Simulation summary

BaZn<sub>2</sub>GaGe in No. 107 was studied in r²SCAN, where its (ρλ)_max (worst transport axis) equals 21.9 ×10⁻¹⁶ Ω m².
Cu<sub>3</sub>GeO<sub>2</sub>(PO<sub>4</sub>)<sub>2</sub> in No. 11 was studied in HSE, where its calculated VBM–CBM gap equals 4.20 eV.
Co<sub>14</sub>NiIr in No. 123 was studied in r²SCAN, where its 3d-projected electron count per Co site in the occupied bands equals 7.7, its band center ε_3d − E<sub>F</sub> of occupied Co states equals -2.95 eV, its 3d-projected electron count per Ni site in the occupied bands equals 8.8, its band center ε_3d − E<sub>F</sub> of occupied Ni states equals -2.25 eV, its 5d-projected electron count per Ir site in the occupied bands equals 8.1 and its band center ε_5d − E<sub>F</sub> of occupied Ir states equals -3.69 eV.
Within r²SCAN shifted to the HSE06 gap + spin-orbit coupling, Rb2BiHBr6 in Cm is found to have an index of refraction at 589 nm along a principal axis tilted 61° from a of 2.02, an index of refraction along b at a wavelength of 589 nm of 2.09 and a refractive index at 17° from [001] at a wavelength of 589 nm of 2.23.
Within r²SCAN, Sr<sub>3</sub>PtAg<sub>3</sub> in No. 12 is found to have a Sr 4d partial density of states at the Fermi level per eV per Sr atom of 0.48, a Pt 5d partial density of states at the Fermi level per eV per Pt atom of 0.17 and an Ag 4d partial density of states at the Fermi level per eV per Ag atom of 0.029.
Ca<sub>3</sub>NiSi<sub>3</sub> in No. 12 was studied in r²SCAN, where its DOS at the Fermi level equals 0.40 per eV per atom.
Within r²SCAN, MgGa<sub>2</sub>Al in No. 123 is found to have a free-carrier plasma frequency of 10.50 eV, a root-mean-square Fermi velocity of 14.8 ×10⁵ m/s, a ρλ of 6.86 ×10⁻¹⁶ Ω m², a minimum plasma energy ħω_p of 10.10 eV, a largest principal value of ω<sub>p</sub> of 10.70 eV and an electrical resistivity times electron mean free path (ρ·λ) for transport along the best axis of 6.68 ×10⁻¹⁶ Ω m².
Within r²SCAN, Nd3ReO7 in Cmcm is found to have a maximum atomic-sphere spin moment excluding 4f moments of 0.84 μB, a mean spin splitting ⟨ΔE<sub>s</sub>⟩ of the filled bands (topmost 1 eV) of 0.007 eV, an average spin splitting in the lowest 1 eV of unoccupied states of 0.004 eV and an energy by which the best altermagnetic configuration is favored over the best non-altermagnetic one of -0.2 meV per magnetic atom.
lead(II) metavanadate in No. 12 was studied in r²SCAN+rVV10, where its C<sub>44</sub> equals 22.9 GPa, its C<sub>55</sub> equals 27.8 GPa, its C<sub>66</sub> equals 68.7 GPa, its C<sub>15</sub> equals -7.1 GPa, its C<sub>25</sub> equals -19.9 GPa and its C<sub>35</sub> equals -27.2 GPa.
MgAl<sub>2</sub>Se<sub>4</sub> in No. 82 was studied in r²SCAN+rVV10, where its energy above hull (E<sub>hull</sub>) equals 0.0 meV/atom, its cohesive energy equals 4.02 eV/atom and its theoretical density equals 3.72 g/cm3.
Mg2ZrCu in P4mm was studied in r²SCAN, where its main component V<sub>zz</sub> of the EFG tensor at Zr equals 1.25 ×10²¹ V/m², its EFG asymmetry parameter η at the Zr site equals 0.00, its absolute value of eQV_zz/h at the zirconium nucleus equals 5.33 MHz, its Zr NQR frequency ν<sub>NQR</sub> (highest line) equals 1.60 MHz, its main component V<sub>zz</sub> of the EFG tensor at Cu equals -0.52 ×10²¹ V/m² and its EFG asymmetry parameter η at the Cu site equals 0.00.
Zr<sub>4</sub>InAlC<sub>2</sub> in No. 187 was studied in r²SCAN, where its free-carrier plasma frequency equals 3.81 eV, its root-mean-square Fermi velocity equals 5.98 ×10⁵ m/s, its ρλ equals 20.8 ×10⁻¹⁶ Ω m², its minimum plasma energy ħω_p equals 1.70 eV, its largest principal value of ω<sub>p</sub> equals 4.51 eV and its electrical resistivity times electron mean free path (ρ·λ) for transport along the best axis equals 15.3 ×10⁻¹⁶ Ω m².
Tl2VBr2Cl4 in C2/m was studied in r²SCAN+U+rVV10, where its electron density-of-states effective mass equals 5.3 m_e, its effective DOS N<sub>c</sub> (T = 300 K) equals 3.1e+20 per cm³, its ΔE to next CB (same spin) equals 0.00 eV, its hole eff. mass equals 1.0 m_e, its valence-band density-of-states effective mass equals 1.2 m_e and its N<sub>V</sub> (300 K) equals 3.2e+19 per cm³.
Within r²SCAN+rVV10, Ca2EuAsCl3 in P4/mmm is found to have an absolute value of eQV_zz/h at the europium nucleus of 409 MHz, a Eu NQR frequency ν<sub>NQR</sub> (highest line) of 123 MHz, a main component V<sub>zz</sub> of the EFG tensor at As of -3.04 ×10²¹ V/m², an EFG asymmetry parameter η at the As site of 0.00, an absolute value of eQV_zz/h at the arsenic nucleus of 22.9 MHz and an As NQR frequency ν<sub>NQR</sub> (highest line) of 11.4 MHz.
K<sub>2</sub>AgCl<sub>2</sub>F<sub>2</sub> in No. 64 was studied in HSE, where its maximum absolute site-projected moment within Ag spheres equals 0.52 μB, its maximum absolute site-projected moment within F spheres equals 0.11 μB and its maximum absolute site-projected moment within Cl spheres equals 0.10 μB.
C<sub>16</sub>H<sub>20</sub>N<sub>2</sub>O in No. 5 was studied in r²SCAN+rVV10 shifted to the HSE06 gap, where its refractive index extrapolated to infinite wavelength equals 1.68, its electronic part of the relative permittivity (ε<sub>el</sub>) equals 2.83, its refractive index at 589 nm equals 1.71, its birefringence in the long-wavelength limit equals 0.011, its Δn at 589 nm equals 0.012 and its Abbe's number equals 31.